Computed values

Sn2GeS4 [P21/c] by r2SCAN+rVV10 => nearest-neighbour Ge–S distance 2.19 Å, nearest-neighbour Sn–S distance 2.65 Å
La2AuGe3 [Imm2, no. 44] by r2SCAN meta-GGA => minimum Ge–Ge interatomic distance 2.46 Å, nearest-neighbour Au–Ge distance 2.50 Å, nearest-neighbour La–Ge distance 3.26 Å
C20H12FeN8Pd [P-1, no. 2] by r2SCAN+rVV10 => nearest-neighbour C–H distance 1.08 Å, nearest-neighbour C–N distance 1.16 Å, minimum C–C interatomic distance 1.37 Å, nearest-neighbour Fe–N distance 1.89 Å, nearest-neighbour Pd–C distance 1.98 Å
In2SnMoO8 [Cmmm, no. 65] by r2SCAN meta-GGA => nearest-neighbour Mo–O distance 1.91 Å, nearest-neighbour Sn–O distance 1.97 Å, nearest-neighbour In–O distance 2.11 Å
YGa [Pm-3m, no. 221] by r2SCAN meta-GGA => nearest-neighbour Y–Ga distance 3.09 Å
Li4TlSbO6 [C2] by r2SCAN meta-GGA => nearest-neighbour Sb–O distance 2.00 Å, nearest-neighbour Li–O distance 2.04 Å, nearest-neighbour Tl–O distance 2.25 Å
NaSr2CeF8 [I-4m2, no. 119] by r2SCAN+U => nearest-neighbour Ce–F distance 2.41 Å, nearest-neighbour Sr–F distance 2.49 Å, nearest-neighbour Na–F distance 2.50 Å
Ge2ON2 [Cc, no. 9] by r2SCAN meta-GGA => nearest-neighbour Ge–O distance 1.76 Å, nearest-neighbour Ge–N distance 1.83 Å